[B3PW91] HfZrO4 in P4/nbm (remark: doubtful: it includes the strain energy of another functional's geometry): enthalpy of mixing ΔH_mix from the P4/nbm end members ZrO2 and HfO2 = 4.070 meV atom⁻¹
[BEEF-vdW] Pt2AgCu4 in R3m, (11-20) surface, 6.7 Å film: calculated E_g = 0.00 eV
[r²SCAN+SOC] (010) orthorhombic Pt2B surface in No. 70, 4.3 Å slab (remark: doubtful: it includes the strain energy of another functional's geometry): surface energy σ = 1.65 J/m^2
[HSE06 hybrid DFT] tetragonal Ba2Au3Zn4Sn in No. 115, neutral Zn vacancy defect (site 3 of 3), 30-atom simulation cell: near-Fermi-level density of states (DOS, window half-width ≈ 0.4 eV) = 0.429 states/eV per atom
[r2SCAN meta-GGA] hexagonal Ba5InAl5 in No. 187, Sn dopant on an Al site (4-fold site), 1-in-15 replacement: lattice parameter a = 6.098 Å, average distance from the dopant site to its 4 nearest neighbors = 2.870 Å, change in average atomic volume = 0.526 %
[HISS] Ga2V2O7 in C2/m, (010) surface, 12.8 Å film: calculated E_g = 3.04 eV
[DFT (PBEsol)] monoclinic BaYBSe4 in No. 11, Cl dopant on a Se site (site 1 of 3), 1-in-16 replacement: substitutional energy = -0.19 eV
[r2SCAN meta-GGA] CaSc2In9 in P4/mmm: lattice parameter a = 4.548 Å, cell parameter along the c axis = 13.73 Å
[r²SCAN+D3(BJ)] (101) tetragonal CaLa2Cu2O6 surface in No. 139, 11.1 Å slab: surface energy σ = 1.33 J/m^2
[SevenNet-0 (machine-learned potential)] monoclinic Ni2MnFe in No. 5: Debye temperature from elastic constants = 360.5 K
[PET-OMat-S+D3(BJ) (machine-learned potential)] Al2Ga3N3As2 in C2: formation energy = -0.55 eV/atom
[vdW-DF2] (110) cubic Ba2CaRuO6 surface in No. 225, 5.9 Å slab (remark: not the ground state; doubtful: it includes the strain energy of another functional's geometry): surface energy σ = 1.16 J/m^2
[OFR2] rhombohedral Mg3MoO6 in No. 146, neutral Mg vacancy defect (site 3 of 3), 70-atom simulation cell: net magnetic moment of the simulation cell (spin only) = 2 μB, highest spin moment of any atom = 0.197 μB
[MACE-MPA-0 (machine-learned potential)] orthorhombic PdCu5Ag3 in No. 44: bulk modulus K = 113 GPa
[r2SCAN meta-GGA] Co2Pt2Cu3 in R3m, Ni substituting for Pt (next to 3 Co, 3 Cu and 6 Pt), 12.5% Ni: near-Fermi-level density of states (DOS, window half-width ≈ 0.4 eV) = 0.653 states/eV per atom, spin polarization ratio near the Fermi energy = -47.22 %, net magnetic moment of the simulation cell (spin only) = 16.75 μB, highest spin moment of any atom = 2.063 μB
[BLYP] Ti4In in Immm: near-Fermi-level density of states (DOS, window half-width ≈ 0.2 eV) = 1.293 states/eV per atom